Crystal; System; Theory; Remark; Result
ordinary oxygen site in the vicinity of the interface of amorphous HfO₂ on amorphous In₂O₃; 0.7 Å into the amorphous HfO2 from interface 2, total charge +1, reaction: O-H → H on another O, sought towards the channel's middle; r2SCAN + harmonic transition-state theory; "one path at one site in one model; only H's modes are counted; no tunnelling; not checked against measurements"; "kinetic isotope effect on the forward rate, hydrogen over deuterium (at 125 °C) 2.7; kinetic isotope effect on the forward rate, hydrogen over deuterium (at 400 °C) 1.9; kinetic isotope effect on the reverse rate, hydrogen over deuterium (at 125 °C) 3.8; kinetic isotope effect on the reverse rate, hydrogen over deuterium (at 400 °C) 2.4"
O vacancy near the interface of Hf₀.₅Zr₀.₅O₂/SiO₂ on the Si(001) substrate; 1.7 Å into the amorphous Hf0.5Zr0.5O2 from interface 2, the first interface of SiO2 with Hf0.5Zr0.5O2, total charge +1, reaction: H in the O vacancy → the vacancy + H on a nearby anion; r2SCAN + harmonic transition-state theory; "one path at one site in one model; only H's modes are counted; no tunnelling; not checked against measurements"; "kinetic isotope effect on the forward rate, hydrogen over deuterium (at 125 °C) 2.0; kinetic isotope effect on the forward rate, hydrogen over deuterium (at 400 °C) 1.6; kinetic isotope effect on the reverse rate, hydrogen over deuterium (at 125 °C) 3.6; kinetic isotope effect on the reverse rate, hydrogen over deuterium (at 400 °C) 2.3"
Si_2O≡Si dangling bond near the Si(001)/Al₂O₃ interface; 0.6 Å into the Si from interface 1, the upper (001) face of Si against Al2O3, total charge 0, reaction: Si-H + H2O → Si-OH + H2; r2SCAN + harmonic transition-state theory; "one path at one site in one model; only H's modes are counted; no tunnelling; not checked against measurements"; "kinetic isotope effect on the forward rate, hydrogen over deuterium (at 125 °C) 2.2; kinetic isotope effect on the forward rate, hydrogen over deuterium (at 400 °C) 1.7; kinetic isotope effect on the reverse rate, hydrogen over deuterium (at 125 °C) 1.0; kinetic isotope effect on the reverse rate, hydrogen over deuterium (at 400 °C) 1.3"
V_O near the a-Al₂O₃/a-InGa₃Zn₂O₈ interface; 0.8 Å into the amorphous InGa3Zn2O8 from interface 2, total charge +2, reaction: H in the O vacancy + H on a nearby anion → the vacancy + H2; r2SCAN + harmonic transition-state theory; "one path at one site in one model; the reactants have a lower arrangement; only H's modes are counted; no tunnelling; not checked against measurements"; "kinetic isotope effect on the forward rate, hydrogen over deuterium (at 125 °C) 2.2; kinetic isotope effect on the forward rate, hydrogen over deuterium (at 400 °C) 1.7"
SiO2 on Si(110); Si dangling bond (backed by three Si, a centre of the Pb family) near the interface, 0.8 Å into the Si from interface 2, total charge 0, reaction: Si• + H2 → Si-H + H; r2SCAN + harmonic transition-state theory; "one path at one site in one model; the released atom ends up bonded, not free; only H's modes are counted; no tunnelling; the same calculation in HSE06 missed its lab check"; "kinetic isotope effect on the forward rate, hydrogen over deuterium (at 125 °C) 4.3; kinetic isotope effect on the forward rate, hydrogen over deuterium (at 400 °C) 2.8; kinetic isotope effect on the reverse rate, hydrogen over deuterium (at 125 °C) 3.3; kinetic isotope effect on the reverse rate, hydrogen over deuterium (at 400 °C) 2.1"
a C dangling bond (backed by three C, a C on a Si site of the top layer) near the interface of SiO2 on the polar faces of 4H-SiC (model 4); 0.9 Å into the 4H-SiC from interface 1, the Si face, (0001), of 4H-SiC against SiO2, total charge 0, reaction: C• + H2O → C-OH + H; r2SCAN + harmonic transition-state theory; "one path at one site in one model; only H's modes are counted; no tunnelling; not checked against measurements"; "kinetic isotope effect on the forward rate, hydrogen over deuterium (at 125 °C) 8.2; kinetic isotope effect on the forward rate, hydrogen over deuterium (at 400 °C) 3.4; kinetic isotope effect on the reverse rate, hydrogen over deuterium (at 125 °C) 1.3; kinetic isotope effect on the reverse rate, hydrogen over deuterium (at 400 °C) 1.4"
an N vacancy near the interface of SiO2 on GaN(1-100); 0.5 Å into the GaN from interface 1, total charge +2, reaction: H in the N vacancy → the vacancy + H on a nearby anion; r2SCAN + harmonic transition-state theory; "one path at one site in one model; only H's modes are counted; no tunnelling; not checked against measurements"; "kinetic isotope effect on the forward rate, hydrogen over deuterium (at 125 °C) 1.2; kinetic isotope effect on the forward rate, hydrogen over deuterium (at 400 °C) 1.3; kinetic isotope effect on the reverse rate, hydrogen over deuterium (at 125 °C) 4.4; kinetic isotope effect on the reverse rate, hydrogen over deuterium (at 400 °C) 2.5"
an O vacancy near the interface of amorphous Al2O3 on amorphous In3GaZn2O8; 6.6 Å into the amorphous In3GaZn2O8 from interface 2, total charge +2, reaction: H in the O vacancy + H on a nearby anion → the vacancy + H2; r2SCAN + harmonic transition-state theory; "one path at one site in one model; only H's modes are counted; no tunnelling; not checked against measurements"; "kinetic isotope effect on the forward rate, hydrogen over deuterium (at 125 °C) 2.9; kinetic isotope effect on the forward rate, hydrogen over deuterium (at 400 °C) 2.0"
pristine In–O bond near the a-SiO₂/a-InGaZnO₄ interface (structural model 2); 0.4 Å into the amorphous SiO2 from interface 1, total charge 0, reaction: In-O + NH3 → In-NH2 + H-O; r2SCAN + harmonic transition-state theory; "one path at one site in one model; the bonds that change differ from those named; may include a change elsewhere in the stack; only H's modes are counted, with one too many at the saddle; no tunnelling; not checked against measurements"; "kinetic isotope effect on the forward rate, hydrogen over deuterium (at 125 °C) 1.2; kinetic isotope effect on the forward rate, hydrogen over deuterium (at 400 °C) 1.1; kinetic isotope effect on the reverse rate, hydrogen over deuterium (at 125 °C) 1.0; kinetic isotope effect on the reverse rate, hydrogen over deuterium (at 400 °C) 1.0"
Si dangling bond with two N and one O back bonds near the Si(001)/Si₄O₅N₂ interface; 4.1 Å into the amorphous Si4O5N2 from interface 1, total charge 0, reaction: Si-F + H2O → Si-OH + HF; r2SCAN + harmonic transition-state theory; "one path at one site in one model; an end point may not be fully relaxed; only H's modes are counted; no tunnelling; not checked against measurements"; "kinetic isotope effect on the forward rate, hydrogen over deuterium (at 125 °C) 3.9; kinetic isotope effect on the forward rate, hydrogen over deuterium (at 400 °C) 2.5"
Si_2O≡Si dangling bond near the Si(001)/HfO₂ interface; 0.4 Å into the Si from interface 1, the upper (001) face of Si against HfO2, total charge 0, reaction: Si• + H2O → Si-OH + H; r2SCAN + harmonic transition-state theory; "one path at one site in one model; the released atom ends up bonded, not free; only H's modes are counted, with one too many at the saddle; no tunnelling; not checked against measurements"; "kinetic isotope effect on the forward rate, hydrogen over deuterium (at 125 °C) 2.6; kinetic isotope effect on the forward rate, hydrogen over deuterium (at 400 °C) 1.6; kinetic isotope effect on the reverse rate, hydrogen over deuterium (at 125 °C) 1.3; kinetic isotope effect on the reverse rate, hydrogen over deuterium (at 400 °C) 1.1"
near-interface N-Ga3 dangling bond for Al₂O₃ on GaN(0001); 1.1 Å into the GaN from interface 2, the N face, (000-1), of GaN against Al2O3, total charge 0, reaction: N-H → bare N + H on a nearby anion; r2SCAN + harmonic transition-state theory; "one path at one site in one model; only H's modes are counted, with one too many at the saddle; no tunnelling; not checked against measurements"; "kinetic isotope effect on the forward rate, hydrogen over deuterium (at 125 °C) 2.6; kinetic isotope effect on the forward rate, hydrogen over deuterium (at 400 °C) 1.7"
V_O near the a-HfO₂/a-InGaZn₄O₇ interface; 6.6 Å into the amorphous InGaZn4O7 from interface 2, total charge 0, reaction: the O vacancy + H2 → 2 H on its cations; r2SCAN + harmonic transition-state theory; "one path at one site in one model; only H's modes are counted; no tunnelling; not checked against measurements"; "kinetic isotope effect on the forward rate, hydrogen over deuterium (at 125 °C) 4.6; kinetic isotope effect on the forward rate, hydrogen over deuterium (at 400 °C) 2.9; kinetic isotope effect on the reverse rate, hydrogen over deuterium (at 125 °C) 2.5; kinetic isotope effect on the reverse rate, hydrogen over deuterium (at 400 °C) 1.8"
SiO2 on Si0.75Ge0.25(001) strained to Si; Si dangling bond (backed by two Si and one Ge, a centre of the Pb family) near the interface, 0.9 Å into the Si0.75Ge0.25 from interface 1, total charge -1, reaction: Si-H + H in a bond of the channel → bare Si + H2; r2SCAN + harmonic transition-state theory; "one path at one site in one model; the bonds that change differ from those named; only H's modes are counted; no tunnelling; the same calculation in HSE06 missed its lab check"; "kinetic isotope effect on the forward rate, hydrogen over deuterium (at 125 °C) 2.9; kinetic isotope effect on the forward rate, hydrogen over deuterium (at 400 °C) 2.0"
V_O near the a-Hf₀.₅Zr₀.₅O₂/a-SiO₂ interface; 1.2 Å into the amorphous Hf0.5Zr0.5O2 from interface 1, total charge +1, reaction: H in the O vacancy → the vacancy + H on a nearby anion; r2SCAN + harmonic transition-state theory; "one path at one site in one model; only H's modes are counted; no tunnelling; not checked against measurements"; "kinetic isotope effect on the forward rate, hydrogen over deuterium (at 125 °C) 0.9; kinetic isotope effect on the forward rate, hydrogen over deuterium (at 400 °C) 1.1; kinetic isotope effect on the reverse rate, hydrogen over deuterium (at 125 °C) 2.1; kinetic isotope effect on the reverse rate, hydrogen over deuterium (at 400 °C) 1.7"
V_O near the a-Al₂O₃/a-SiO₂ interface; 0.6 Å into the amorphous Al2O3 from interface 1, total charge 0, reaction: the O vacancy + H2 → 2 H on its cations; r2SCAN + harmonic transition-state theory; "one path at one site in one model; only H's modes are counted; no tunnelling; not checked against measurements"; "kinetic isotope effect on the forward rate, hydrogen over deuterium (at 125 °C) 2.1; kinetic isotope effect on the forward rate, hydrogen over deuterium (at 400 °C) 2.0; kinetic isotope effect on the reverse rate, hydrogen over deuterium (at 125 °C) 2.5; kinetic isotope effect on the reverse rate, hydrogen over deuterium (at 400 °C) 1.8"
normal Si–Si bond in the vicinity of the Si₀.₅Ge₀.₅(001)/SiO₂ interface (Si₀.₅Ge₀.₅ at the in-plane lattice constant of Si); 1.6 Å into the Si0.5Ge0.5 from interface 1, total charge 0, reaction: Si-Si + H2 → Si-H + H-Si; r2SCAN + harmonic transition-state theory; "one path at one site in one model; the reactants have a lower arrangement; only H's modes are counted; no tunnelling; not checked against measurements"; "kinetic isotope effect on the forward rate, hydrogen over deuterium (at 125 °C) 2.8; kinetic isotope effect on the forward rate, hydrogen over deuterium (at 400 °C) 2.3"
single O vacancy near where noncrystalline Al₂O₃ meets the (112̄0) face of ZnO; 5.5 Å into the ZnO from interface 1, total charge +1, reaction: H in the O vacancy → the vacancy + H on a nearby anion; r2SCAN + harmonic transition-state theory; "one path at one site in one model; only H's modes are counted; no tunnelling; not checked against measurements"; "kinetic isotope effect on the forward rate, hydrogen over deuterium (at 125 °C) 1.4; kinetic isotope effect on the forward rate, hydrogen over deuterium (at 400 °C) 1.4"
threefold-coordinated Ga with a dangling bond, bonded to two As and one O, near the interface of Al₂O₃ on the Ga-terminated GaAs(001) surface; 0.8 Å into the GaAs from interface 1, the upper cation-terminated (001) face of GaAs against Al2O3, total charge 0, reaction: Ga-H → bare Ga + H in a nearby bond; r2SCAN + harmonic transition-state theory; "one path at one site in one model; the bonds that change differ from those named; a higher saddle may be missing; only H's modes are counted; no tunnelling; not checked against measurements"; "kinetic isotope effect on the forward rate, hydrogen over deuterium (at 125 °C) 1.4; kinetic isotope effect on the forward rate, hydrogen over deuterium (at 400 °C) 1.4; kinetic isotope effect on the reverse rate, hydrogen over deuterium (at 125 °C) 1.5; kinetic isotope effect on the reverse rate, hydrogen over deuterium (at 400 °C) 1.4"
a Ge dangling bond (backed by two Ge and one O) near the interface of GeO2 on Ge(001); 0.9 Å into the Ge from interface 1, total charge 0, reaction: Ge-H + HF → Ge-F + H2; r2SCAN + harmonic transition-state theory; "one path at one site in one model; only H's modes are counted, with one too many at the saddle; no tunnelling; not checked against measurements"; "kinetic isotope effect on the forward rate, hydrogen over deuterium (at 125 °C) 1.3; kinetic isotope effect on the forward rate, hydrogen over deuterium (at 400 °C) 1.0; kinetic isotope effect on the reverse rate, hydrogen over deuterium (at 125 °C) 0.9; kinetic isotope effect on the reverse rate, hydrogen over deuterium (at 400 °C) 1.0"
O vacancy near the interface of HfO₂/SiO₂ on the Si(001) substrate; 1.6 Å into the amorphous HfO2 from interface 2, the first interface of SiO2 with HfO2, total charge +1, reaction: H in the O vacancy → the vacancy + H on a nearby anion; r2SCAN + harmonic transition-state theory; "one path at one site in one model; an end point may not be fully relaxed; only H's modes are counted; no tunnelling; not checked against measurements"; "kinetic isotope effect on the forward rate, hydrogen over deuterium (at 125 °C) 1.5; kinetic isotope effect on the forward rate, hydrogen over deuterium (at 400 °C) 1.4; kinetic isotope effect on the reverse rate, hydrogen over deuterium (at 125 °C) 3.6; kinetic isotope effect on the reverse rate, hydrogen over deuterium (at 400 °C) 2.3"
an O vacancy near the interface of amorphous Al2O3 on amorphous InGaZnO4; 0.4 Å into the amorphous Al2O3 from interface 2, total charge +1, reaction: H in the O vacancy → the vacancy + H on a nearby anion; r2SCAN + harmonic transition-state theory; "one path at one site in one model; only H's modes are counted; no tunnelling; not checked against measurements"; "kinetic isotope effect on the forward rate, hydrogen over deuterium (at 125 °C) 2.1; kinetic isotope effect on the forward rate, hydrogen over deuterium (at 400 °C) 1.7"
a Si dangling bond (backed by two O and one Ge) near the interface of SiO2 on Ge(001); 1.1 Å into the amorphous SiO2 from interface 2, total charge 0, reaction: Si• + HF → Si-F + H; r2SCAN + harmonic transition-state theory; "one path at one site in one model; the released atom ends up bonded, not free; only H's modes are counted, with one too many at the saddle; no tunnelling; not checked against measurements"; "kinetic isotope effect on the forward rate, hydrogen over deuterium (at 125 °C) 1.8; kinetic isotope effect on the forward rate, hydrogen over deuterium (at 400 °C) 1.4"
Ga dangling bond with two As and one O back-bond near the Al₂O₃/cation-terminated In₀.₅Ga₀.₅As(001) interface; 0.5 Å into the In0.5Ga0.5As from interface 1, the upper cation-terminated (001) face of In0.5Ga0.5As against Al2O3, total charge -1, reaction: Ga-H + H in a bond of the channel → bare Ga + H2; r2SCAN + harmonic transition-state theory; "one path at one site in one model; the bonds that change differ from those named; only H's modes are counted, with one too many at the saddle; no tunnelling; not checked against measurements"; "kinetic isotope effect on the forward rate, hydrogen over deuterium (at 125 °C) 0.9; kinetic isotope effect on the forward rate, hydrogen over deuterium (at 400 °C) 0.9; kinetic isotope effect on the reverse rate, hydrogen over deuterium (at 125 °C) 1.4; kinetic isotope effect on the reverse rate, hydrogen over deuterium (at 400 °C) 1.3"
O vacancy near the amorphous-Al₂O₃/bixbyite-In₂O₃(001) interface; 1.9 Å into the amorphous Al2O3 from interface 1, total charge +2, reaction: H in the O vacancy + H on a nearby anion → the vacancy + H2; r2SCAN + harmonic transition-state theory; "one path at one site in one model; only H's modes are counted; no tunnelling; not checked against measurements"; "kinetic isotope effect on the forward rate, hydrogen over deuterium (at 125 °C) 3.9; kinetic isotope effect on the forward rate, hydrogen over deuterium (at 400 °C) 2.5; kinetic isotope effect on the reverse rate, hydrogen over deuterium (at 125 °C) 2.5; kinetic isotope effect on the reverse rate, hydrogen over deuterium (at 400 °C) 2.2"
V_O near the a-HfO₂/a-InGa₃Zn₂O₈ interface; 0.7 Å into the amorphous InGa3Zn2O8 from interface 2, total charge +1, reaction: H in the O vacancy → the vacancy + H on a nearby anion; r2SCAN + harmonic transition-state theory; "one path at one site in one model; may include a change elsewhere in the stack; only H's modes are counted; no tunnelling; not checked against measurements"; "kinetic isotope effect on the forward rate, hydrogen over deuterium (at 125 °C) 1.7; kinetic isotope effect on the forward rate, hydrogen over deuterium (at 400 °C) 1.5"
V_O near the m-HfO₂(001)/a-SiO₂ interface; 5.9 Å into the monoclinic HfO2 from interface 1, total charge +1, reaction: H in the O vacancy → the vacancy + H on a nearby anion; r2SCAN + harmonic transition-state theory; "one path at one site in one model; a doubtful saddle; no saddle lies above both ends; only H's modes are counted; no tunnelling; not checked against measurements"; "kinetic isotope effect on the forward rate, hydrogen over deuterium (at 125 °C) 0.7; kinetic isotope effect on the forward rate, hydrogen over deuterium (at 400 °C) 0.8"
•Si≡N3 defect near the interface of Si₃N₄ on polar-face GaN; 1.0 Å into the amorphous Si3N4 from interface 2, the N face, (000-1), of GaN against Si3N4, total charge 0, reaction: Si-H + HF → Si-F + H2; r2SCAN + harmonic transition-state theory; "one path at one site in one model; only H's modes are counted; no tunnelling; not checked against measurements"; "kinetic isotope effect on the forward rate, hydrogen over deuterium (at 125 °C) 2.1; kinetic isotope effect on the forward rate, hydrogen over deuterium (at 400 °C) 1.7; kinetic isotope effect on the reverse rate, hydrogen over deuterium (at 125 °C) 2.1; kinetic isotope effect on the reverse rate, hydrogen over deuterium (at 400 °C) 2.0"
a Si dangling bond (backed by three C) near the interface of Al2O3 on 4H-SiC(0001); 0.9 Å into the 4H-SiC from interface 1, the Si face, (0001), of 4H-SiC against Al2O3, total charge +1, reaction: among the atoms of Si-H + H in a bond of the channel, a step that breaks C-H, Si-H and Al-O and forms O-H; r2SCAN + harmonic transition-state theory; "one path at one site in one model; a more direct path may be much lower; only H's modes are counted; no tunnelling; not checked against measurements"; "kinetic isotope effect on the forward rate, hydrogen over deuterium (at 125 °C) 2.6; kinetic isotope effect on the forward rate, hydrogen over deuterium (at 400 °C) 1.9; kinetic isotope effect on the reverse rate, hydrogen over deuterium (at 125 °C) 3.8; kinetic isotope effect on the reverse rate, hydrogen over deuterium (at 400 °C) 2.3"
a regular Zn-O bond near the interface of amorphous HfO2 on amorphous InGaZnO4; 0.4 Å into the amorphous HfO2 from interface 1, total charge 0, reaction: among the atoms of Zn-O + HF, a step that breaks Ga-O, Ga-O, Zn-O, Zn-O, O-H, Hf-O and Hf-O and forms Zn-O, O-H and Hf-O; r2SCAN + harmonic transition-state theory; "one path at one site in one model; a more direct path may be much lower; more than one step, with one saddle converged; only H's modes are counted, with one too many at the saddle; no tunnelling; not checked against measurements"; "kinetic isotope effect on the forward rate, hydrogen over deuterium (at 125 °C) 1.9; kinetic isotope effect on the forward rate, hydrogen over deuterium (at 400 °C) 1.4; kinetic isotope effect on the reverse rate, hydrogen over deuterium (at 125 °C) 1.9; kinetic isotope effect on the reverse rate, hydrogen over deuterium (at 400 °C) 1.4"